DFT results

Task: estimate the revPBE0 result for TiAg$_4$Te$_4$ (No. 121).
Answer: strong-absorption onset (α = 10 μm⁻¹) 2.734 eV, reflectance R at λ = 589 nm 27.25 %, n(589 nm) 3.184, k at 589 nm 0.000, n(193 nm) 2.542 and k at 193 nm 1.344

Task: estimate the HSE result for SrSnH6 (R-3).
Answer: strong-absorption onset (α = 10 μm⁻¹) 3.884 eV, reflectance R at λ = 589 nm 14.94 %, n(589 nm) 2.260, k at 589 nm 0.000, n(193 nm) 2.567 and k at 193 nm 1.417

Q: What does HSE give for Ir₄BiSb₃Se₄ (R3)?
A: The strong-absorption onset (α = 10 μm⁻¹) is 2.306 eV, the reflectance R at λ = 589 nm is 41.12 %, the n(589 nm) is 4.559, the k at 589 nm is 0.268, the n(193 nm) is 1.983 and the k at 193 nm is 2.442.

Task: estimate the HSE result for HfCu$_2$Se$_2$S (No. 11).
Answer: strong-absorption onset (α = 10 μm⁻¹) 2.332 eV, reflectance R at λ = 589 nm 31.68 %, n(589 nm) 3.534, k at 589 nm 0.367, n(193 nm) 2.129 and k at 193 nm 1.445

Task: estimate the M06-SX result for RhCs$_4$O$_4$ (No. 12).
Answer: strong-absorption onset (α = 10 μm⁻¹) 3.698 eV, reflectance R at λ = 589 nm 11.24 %, n(589 nm) 2.009, k at 589 nm 0.000, n(193 nm) 2.049 and k at 193 nm 0.319

Task: estimate the GGA-PBEsol result for cotunnite-type ZrO2 (Pnma).
Answer: strong-absorption onset (α = 10 μm⁻¹) 4.573 eV, reflectance R at λ = 589 nm 20.01 %, n(589 nm) 2.619, k at 589 nm 0.000 and k at 193 nm 1.492
As measured, ZrO2 (phase not stated) has a refractive index of 2.19 (average index).

Q: What does HSE give for Al4C3 (C2/m)?
A: The strong-absorption onset (α = 10 μm⁻¹) is 4.227 eV, the reflectance R at λ = 589 nm is 21.44 %, the n(589 nm) is 2.725, the k at 589 nm is 0.000, the n(193 nm) is 2.916 and the k at 193 nm is 2.267.
In experiments on Al4C3 (phase not stated), the refractive index is 2.7 (at 589 nm, hexagonal).

Task: estimate the PBEsol+D3(BJ) result for a neutral Al-on-Ga antisite in GaAl3P4 (Pmm2) (under -0.75% of biaxial strain in the (100) plane ({110} on the underlying cubic axes), 32-atom cell).
Answer: strong-absorption onset (α = 10 μm⁻¹) 3.188 eV, reflectance R at λ = 589 nm 29.73 %, n(589 nm) 3.398, k at 589 nm 0.007, n(193 nm) 0.953 and k at 193 nm 2.656

Q: What does GGA-PBEsol give for Ag$_5$NaAs$_2$S$_8$ (No. 6)?
A: The strong-absorption onset (α = 10 μm⁻¹) is 1.633 eV, the reflectance R at λ = 589 nm is 25.90 %, the n(589 nm) is 2.869, the n(193 nm) is 2.206 and the k at 193 nm is 1.274.

Q: What does GGA-PBEsol give for K$_4$TlCs$_3$S$_4$ (No. 6)?
A: The strong-absorption onset (α = 10 μm⁻¹) is 2.528 eV, the reflectance R at λ = 589 nm is 19.87 %, the n(589 nm) is 2.608, the k at 589 nm is 0.004, the n(193 nm) is 1.398 and the k at 193 nm is 1.004.

Task: estimate the GGA-PBEsol result for Cd2TaNbO7 (Cm).
Answer: strong-absorption onset (α = 10 μm⁻¹) 3.745 eV, reflectance R at λ = 589 nm 12.93 %, n(589 nm) 2.123, k at 589 nm 0.000, n(193 nm) 2.195 and k at 193 nm 0.866

Task: estimate the DSH result for Sn$_3$In$_4$O$_{12}$ (No. 1).
Answer: strong-absorption onset (α = 10 μm⁻¹) 4.695 eV, reflectance R at λ = 589 nm 10.16 %, n(589 nm) 1.936, k at 589 nm 0.000, n(193 nm) 2.124 and k at 193 nm 0.395

Task: estimate the MVS result for SnHf$_2$In$_4$O$_{12}$ (No. 1).
Answer: strong-absorption onset (α = 10 μm⁻¹) 4.637 eV, reflectance R at λ = 589 nm 11.49 %, n(589 nm) 2.026, k at 589 nm 0.000, n(193 nm) 2.327 and k at 193 nm 0.590

Task: estimate the r²SCAN result for InAl$_3$Zn$_4$N$_4$O$_4$ (No. 1).
Answer: strong-absorption onset (α = 10 μm⁻¹) 3.707 eV, reflectance R at λ = 589 nm 15.17 %, n(589 nm) 2.276, k at 589 nm 0.012, n(193 nm) 2.256 and k at 193 nm 0.774

Q: What does TASK give for α-AlAgO$_2$?
A: The strong-absorption onset (α = 10 μm⁻¹) is 3.976 eV, the reflectance R at λ = 589 nm is 14.41 %, the n(589 nm) is 2.224, the k at 589 nm is 0.000, the n(193 nm) is 1.353 and the k at 193 nm is 1.575.

Task: estimate the r²SCAN result for Al$_4$GaAs$_2$Sb$_3$ (No. 8).
Answer: strong-absorption onset (α = 10 μm⁻¹) 2.345 eV, reflectance R at λ = 589 nm 34.76 %, n(589 nm) 3.858, k at 589 nm 0.235, n(193 nm) 1.023 and k at 193 nm 2.473